{"compound": "amorphous SiO2 with 4.1 OH per nm²", "system": "etch step (*O)SiF3 + HF(g) → *OH + SiF4(g) (HF breaking the last Si-O back bond; once the site has reacted with 2 HF), at a site where one Si atom starts bonded to F at 1.56, F at 1.57, F at 1.57, O at 1.60 Å, 1.45 nm² cell", "method": "r2SCAN+rVV10", "remark": "not checked against measurements; a better way to the gas may need less; one patch of a glass that a learned potential made; one site of one small amorphous model; the surface is metastable, as it has a lower form", "desorption energy of the gaseous product [eV]": 0.41}
{"compound": "Cl-terminated Si(001)-(2×1) under −3.0% in-plane strain", "system": "reaction SiH4(g) + Cl* → H* + SiH3Cl(g) (exchange with a surface group; the two bonds swap partners) at a surface Si atom, cell cross-section 2.22 nm² parallel to the surface", "method": "r2SCAN+rVV10", "remark": "not checked against measurements; includes a rearrangement after desorption", "desorption energy of the gaseous product [eV]": -0.33}
{"compound": "beta-Si3N4 (0001) surface, 6.0 NH2/nm² + 6.0 NH/nm²", "system": "reaction N-H* + SiH3(NSi2H6) → N-SiH2(NSi2H6)* + H2 (first ligand exchange), cell cross-section 1.50 nm² parallel to the surface", "method": "RPBE//r2SCAN+rVV10", "remark": "not checked against measurements; includes a rearrangement after desorption", "desorption energy of the gaseous product [eV]": -0.20}
{"compound": "Cl/Ge(110)", "system": "reaction GeH4(g) + Cl* → GeH3* + HCl(g) (exchange with a surface group; the two bonds swap partners) at a surface Ge atom, cell cross-section 1.36 nm² parallel to the surface", "method": "r2SCAN+rVV10", "remark": "not checked against measurements; a state may be no true minimum; includes a rearrangement after desorption; includes the strain of a crowded layer", "desorption energy of the gaseous product [eV]": -2.07}
{"compound": "otherwise clean Si0.5Ge0.5(001)-(2×1) coherently strained to Si (−2.0% strain)", "system": "reaction H* + H* → H2(g) (recombinative desorption) at neighbouring atoms of two dimers in one row (Si-H and Si-H), cell cross-section 2.36 nm² parallel to the surface", "method": "rev-vdW-DF2//r2SCAN+rVV10", "remark": "not checked against measurements; includes a rearrangement after desorption; one random arrangement of the alloy", "desorption energy of the gaseous product [eV]": -0.02}
{"compound": "bare amorphous HfO2 surface", "system": "etch step *OH + *OH → *O + H2O(g) (H2O forming from OH and a neighbouring OH; once the site has reacted with 2 HF), simulation cell with a 1.19 nm² cross-section parallel to the surface", "method": "rev-vdW-DF2//r2SCAN+rVV10", "remark": "not checked against measurements; a better way to the gas may need less; one patch of a glass that a learned potential made", "desorption energy of the gaseous product [eV]": 0.98}